First-principles data

TaVO5 (P21/m, No. 11)
functional: DFT (PBE)
lattice parameter along the a axis: 3.970 Å
unit-cell parameter b: 3.746 Å
unit-cell parameter c: 12.49 Å
ρ: 5.575 g/cm³
average nearest-neighbor distance ⟨dNN⟩: 1.802 Å
conventional unit-cell parameter β: 90.12 °

SnWO5 (I4mm, No. 107), at p = 6 GPa
functional: DFT (PBE)
lattice parameter along the a axis: 5.298 Å
unit-cell parameter c: 8.942 Å
ρ: 5.063 g/cm³
average nearest-neighbor distance ⟨dNN⟩: 1.845 Å
distance from oxygen to the closest atom in its first coordination shell: 1.768 Å
maximum first-shell bond length around oxygen: 1.980 Å

NaV3Fe2O8 (R3m)
functional: PBE+U
lattice parameter along the a axis: 6.105 Å
unit-cell parameter c: 15.03 Å

Mg2CdZn3O6 (Cm), +0.5% biaxial strain in the (001) plane
functional: DFT (PBEsol)
lattice parameter along the a axis: 17.20 Å
unit-cell parameter b: 3.289 Å
unit-cell parameter c: 5.642 Å
ρ: 5.012 g/cm³
average nearest-neighbor distance ⟨dNN⟩: 1.981 Å
distance from cadmium to the closest atom in its first coordination shell: 2.144 Å

SnGeTe2 (P4/mmm, No. 123), (001) biaxial strain, ε = +3%
functional: r2SCAN meta-GGA
lattice parameter along the a axis: 4.503 Å
unit-cell parameter c: 6.175 Å
ρ: 5.922 g/cm³
average nearest-neighbor distance ⟨dNN⟩: 3.088 Å
distance from tellurium to the closest atom in its first coordination shell: 3.088 Å
maximum first-shell bond length around tellurium: 3.184 Å

Pd2CuAl (P-6m2, No. 187), at p = 4 GPa
functional: r2SCAN meta-GGA
lattice parameter along the a axis: 2.776 Å
unit-cell parameter c: 16.49 Å
ρ: 9.151 g/cm³
average nearest-neighbor distance ⟨dNN⟩: 2.535 Å

tetragonal perovskite KCrF3
functional: DFT (PBEsol)
lattice parameter along the a axis: 5.828 Å
unit-cell parameter c: 8.246 Å
ρ: 3.512 g/cm³
average nearest-neighbor distance ⟨dNN⟩: 2.228 Å
lab value: a = 6.03, c = 8.02 Å (tetragonal distorted perovskite)

CsRb2Mn2F7 (I4/mmm)
functional: PBE+U
lattice parameter along the a axis: 4.350 Å
unit-cell parameter c: 22.84 Å

ZnSnO3 (R32, No. 155), (0001) biaxial strain, ε = -1.2%
functional: DFT (PBE)
lattice parameter along the a axis: 5.282 Å
unit-cell parameter c: 14.57 Å
ρ: 6.570 g/cm³
average nearest-neighbor distance ⟨dNN⟩: 2.045 Å
distance from zinc to the closest atom in its first coordination shell: 2.035 Å
maximum first-shell bond length around zinc: 2.035 Å

FeNiO2 (P4/mmm, No. 123), (001) biaxial strain, ε = -2.25%
functional: DFT (PBE)
lattice parameter along the a axis: 2.981 Å
unit-cell parameter c: 4.353 Å
ρ: 6.289 g/cm³
average nearest-neighbor distance ⟨dNN⟩: 2.108 Å
distance from iron to the closest atom in its first coordination shell: 2.108 Å
maximum first-shell bond length around iron: 2.177 Å

Ca3Ga (Fm-3m), at 2 GPa
functional: r2SCAN meta-GGA
lattice parameter along the a axis: 7.677 Å
ρ: 2.789 g/cm³
average nearest-neighbor distance ⟨dNN⟩: 3.324 Å
distance from calcium to the closest atom in its first coordination shell: 3.324 Å
maximum first-shell bond length around calcium: 3.324 Å
relative change in volume ΔV/V0: -6.680 %

rock-salt CsF (Fm-3m)
functional: r2SCAN meta-GGA
lattice parameter along the a axis: 6.014 Å
ρ: 4.638 g/cm³
average nearest-neighbor distance ⟨dNN⟩: 3.007 Å
distance from cesium to the closest atom in its first coordination shell: 3.007 Å
maximum first-shell bond length around cesium: 3.007 Å
lab value: a = 6.014 Å (NaCl structure, 298 K), density = 4.64 g/cm³ (single crystal)